Simulation summary

At the DFT (LDA) level, triclinic Cd2PbSnBr4I4 (P-1, No. 2) shows an effective mass of electrons of 0.33 m0. At the DFT-r2SCAN level, rhombohedral TaNaF6 (R-3m, No. 166) (remark: doubtful) shows an effective mass of electrons of 2.40 m0. According to r2SCAN+D3(BJ), triclinic ordered SiS1.5Se0.5 (P-1, No. 2) (ordering with P-1 symmetry, 50% of pairs unlike) has an effective mass of electrons of 0.88 m0. According to DFT (LDA), orthorhombic ordered Mg0.25Hg0.25Zn0.5Te (Aem2, No. 39) has an effective mass of electrons of 0.06 m0.